Calculated properties

* InNOZn [Pca21], neutral O vacancy, 32-atom simulation cell: HSE06 computed widest gap near the Fermi level 1.808 eV, computed gap between filled and empty levels 1.808 eV
* (100)-oriented FHfS2Tl surface [P21/m], 15.0 Å thick film: HSE06 surface energy 0.12 J/m²
* Cu2Fe3Ni3 [Cmmm]: WC net moment 1.27 μB per atom
* (010)-oriented N2OZr2 surface [C2/m], 4.3 Å thick film: r²SCAN+D3(BJ)-ATM surface energy 1.31 J/m²
* ordered Cd0.375Hg0.625O [P1]: rev-vdW-DF2 computed band gap 0.59 eV
* (11-20)-oriented AgAl2Cu3 surface [P3m1], 5.5 Å thick film: HSE06 computed band gap 0.00 eV
* CuLa2Sn6 [Amm2]: SevenNet-l3i5 (machine-learned potential) volume 27.4 Å³ per atom
* Cd3ZnSSe3 [Amm2], neutral Cd vacancy (next to 1 S and 3 Se), 32-atom cell, from the pure elements: PET-OMAD-S (machine-learned potential) defect formation energy 3.33 eV
* Co14AuNi12 [I4/mmm]: PBEsol density of states within about 0.4 eV of the Fermi level 1.078 states/eV per atom, spin polarisation near the Fermi level -61.32 %, largest spin moment on one atom 1.703 μB
* (110)-oriented Au4PtSc5 surface [P4/mmm], 7.1 Å thick film: HSE06 (remark: doubtful) density of states within about 0.2 eV of the Fermi level 0.630 states/eV per atom
* monoclinic O2Zr [P21/c], substitutional Zn impurity at the Zr site, 1-in-8 replacement: r²SCAN substitution energy 10.93 eV
* Si3Ge [Fmm2]: PET-MAD-S 1.6 (machine-learned potential) highest zone-centre vibration of the computed cell 505.3 cm⁻¹, energy of mixing from Si and Ge in the I4/mmm structure 3.137 meV/atom
* F6GaNb [R-3], neutral Ga vacancy, 32-atom simulation cell: MS1 (remark: doubtful) net spin moment of the cell 1 μB, largest spin moment on one atom 0.183 μB
* (110)-oriented AlRu4Ti5 surface [P4/mmm], 4.3 Å thick film: r²SCAN surface energy 2.31 J/m²
* Y3Sc3In2N8 [P2/m]: PBEsol mean electron mass 0.27 electron masses
* Cu2In2NiRhZr2 [P-4m2], neutral Rh vacancy, 32-atom simulation cell: r²SCAN density of states within about 0.4 eV of the Fermi level 0.535 states/eV per atom
* Ga3Al5P8 [R3m], Zn substituting for Ga (site 1 of 3), 1 in 9: r²SCAN+rVV10 computed widest gap near the Fermi level 1.413 eV, computed gap between filled and empty levels 0.000 eV
* (11-20)-oriented Ag3Al surface [P-6m2], 4.3 Å thick film: HSE06 computed band gap 0.00 eV
* perovskite GaO3Y, substitutional Cd impurity at the Ga site, 1-in-8 replacement: N12 computed widest gap near the Fermi level 3.554 eV, computed gap between filled and empty levels 0.026 eV
* Cu5Pd4 [Immm], neutral Pd vacancy, 27-atom simulation cell, Cu-rich chemical potentials: PBEsol defect formation energy 1.42 eV
* (10-10)-oriented Mg3Rh2Y3Zn surface [P-62m], 6.4 Å thick film: SOGGA (remark: doubtful) density of states within about 0.2 eV of the Fermi level 0.756 states/eV per atom
* (101)-oriented AsAuZr4 surface [P4/mcc], 4.2 Å thick film: r²SCAN surface energy 1.57 J/m²
* (110)-oriented AuNb8 surface [I4/mmm], 6.8 Å thick film: HSE06 work function 4.51 eV
* ordered ZrCuGe0.5Si0.5P [P-4m2], substitutional W impurity at the Zr site, 1-in-8 replacement: HISS density of states within about 0.4 eV of the Fermi level 0.197 states/eV per atom
* Al5PdZr [P4/mmm]: optB88-vdW density of states within about 0.4 eV of the Fermi level 0.390 states/eV per atom
* C2NSi3W6 [P2]: LDA density of states within about 0.4 eV of the Fermi level 0.475 states/eV per atom
* Fe3Al [Fm-3m]: HISS density of states within about 0.4 eV of the Fermi level 0.457 states/eV per atom, spin polarisation near the Fermi level -57.64 %, largest spin moment on one atom 3.095 μB [experiment: ordered moment = 2.14 μB (for Fe, Fe I site)]
* GeNi5Si [P4/mmm], substitutional Bi impurity at the Ge site, 1-in-4 replacement: r²SCAN density of states within about 0.4 eV of the Fermi level 0.386 states/eV per atom
* BBiO3 [P21/c]: HSE06 computed widest gap near the Fermi level 4.420 eV, computed gap between filled and empty levels 4.420 eV
* Cs2InBr3Cl2 [Cm]: SG4 transverse speed of sound in a polycrystal 0.842 km/s, elastic Debye temperature 82.02 K
* Be12Mo [I4/mmm]: PBEsol density of states within about 0.4 eV of the Fermi level 0.162 states/eV per atom
* LaAs2 [P21/c]: rSCAN computed smallest direct gap 0.935 eV